Computed values

r2SCAN+rVV10 run on α-cristobalite SiO2(101) with 4.9 single silanols per nm², reaction O-Zr(NMe2)2(OH)* + H2O → O-Zr(NMe2)(OH)2* + HNMe2 (co-reactant's ligand exchange; following O-H* + Zr(NMe2)4 → O-Zr(NMe2)3* + HNMe2 and then O-Zr(NMe2)3* + H2O → O-Zr(NMe2)2(OH)* + HNMe2; the grafted Zr is bonded to one O and one OH of the surface), 1.63 nm² cell (remark: not checked against measurements) finished: ΔE_ads of the pre-reaction complex (negative when bound) = -0.85 eV, reaction energy from separated reactants to separated products = -0.37 eV, energy of the separated products relative to the separated reactants for the best site identified = -0.67 eV, ΔE_rxn from separated reactants to products still adsorbed on the surface = -1.33 eV, gaseous product desorption energy = 0.96 eV